AgTa2W2 (space group I4/mmm, tetragonal), using the Ta2W2Ru cell parameters
functional: vdW-DF2
remark: without LO-TO splitting
top optical phonon: 184 cm⁻¹

LaPtNAs (space group P4/nmm)
functional: BEEF-vdW
energy of formation: -0.73 eV per atom

AgAlS2SnTe2 (space group C2, monoclinic)
functional: MACE-MPA-0+D3(BJ) (machine-learned potential)
transverse speed of sound in a polycrystal: 1.597 km/s
elastic Debye temperature: 176.5 K

GaI5K4 (space group I4, tetragonal)
functional: GGA-PBEsol
bulk modulus: 13 GPa

AlAs3In5N3 (space group P3m1, trigonal)
functional: r²SCAN
density of states within about 0.4 eV of the Fermi level: 0.089 states/eV per atom

NbTiZn2 (space group P4/mmm, tetragonal), uniaxially strained by -1% along [100]
functional: PBEsol+SOC
density of states within about 0.2 eV of the Fermi level: 0.692 states/eV per atom
mean Fermi velocity: 3.769 10⁵ m/s

CoRh2Pd (space group I-4m2)
functional: GGA-PBEsol
volume: 13.1 Å³ per atom

IrNaSe2 (space group P-3m1, trigonal)
functional: LDA
energy of formation: -0.62 eV per atom